crystal & space group & system & method & result \\
\hline
TiCrC2 & R-3m & - & SevenNet-l3i5 (machine-learned potential) & energy of formation -0.4 eV/atom \\
CdMnSe₂ & R3̄m & +1.2% (0001) biaxial strain & DFT-PBEsol & strain normal to the (0001) plane -1.183 % \\
WMoS₂Se₂ & P6̄m2 & - & PBE+D3(BJ) & mean electron mass 0.50 m_e \\
Eu₅Mn₂C₆ & R3̄m & - & PBE+U & largest spin moment on one atom 6.890 μB \\